triclinic NaFe₂Br₈ (P1̄) by r2SCAN+U+rVV10 => effective mass of holes at an angle of 10° to [110] 1.9 m_e, hole effective mass at 12° from the normal to the ab plane 6.3 m_e, effective mass of holes at an angle of 7° to [11̄0] 42 m_e
monoclinic Sr₄PaN₄ (C2/m) by r2SCAN+rVV10 => b-axis hole mass mh,b 2.7 m_e, effective mass of holes at an angle of 10° to [101] 5.6 m_e, effective mass of holes at an angle of 9° to [101̄] 26 m_e
rhombohedral Rb₄NpO₆ (R3̄c) by DFT (r2SCAN) => effective hole mass parallel to the ab plane 30 m_e, hole effective mass along c 40 m_e
trigonal CsNaBiF₆ (P3̄1c) by DFT (r2SCAN) => effective hole mass parallel to the ab plane 16 m_e
monoclinic RhAs₂O₆ (C2/m) by DFT (r2SCAN) => hole effective mass at 16° from the normal to the ab plane 2.5 m_e, b-axis hole mass mh,b 4.4 m_e, hole mass 16° off the a-axis 11 m_e
CoP2O7 (P21) by r2SCAN+U => a-axis hole effective mass 6.6 m_e, b-axis hole mass mh,b 22 m_e
monoclinic YVO₃ (P2₁/c) by r2SCAN+U => hole effective mass along c 3.4 m_e, b-axis hole mass mh,b 33 m_e, a-axis hole effective mass 34 m_e
triclinic La₆RhBr₁₀ (P1̄) by r2SCAN+rVV10 => effective mass of holes at an angle of 12° to [011̄] 1.1 m_e, effective mass of holes at an angle of 16° to [11̄1̄] 2.1 m_e, effective mass of holes at an angle of 18° to [111] 3.3 m_e
monoclinic Rb₃BiF₇ (Cm) by DFT (r2SCAN) => hole mass 11° off the a-axis 10 m_e, hole effective mass at 11° from the normal to the ab plane 26 m_e, b-axis hole mass mh,b 31 m_e
trigonal KLiBiF₆ (P3̄1c) by DFT (r2SCAN) => effective hole mass parallel to the ab plane 8.7 m_e
monoclinic Ba₆Ge₂N (P2₁/c) by DFT (r2SCAN) => mh at 16° to the (100) plane normal 1.1 m_e, b-axis hole mass mh,b 2.1 m_e, mh* (16° from c) 2.3 m_e
monoclinic K₈Br₄Cl₃ (C2/m) by r2SCAN+rVV10 => hole effective mass perpendicular to the ab plane 3.0 m_e, b-axis hole mass mh,b 3.0 m_e, a-axis hole effective mass 10 m_e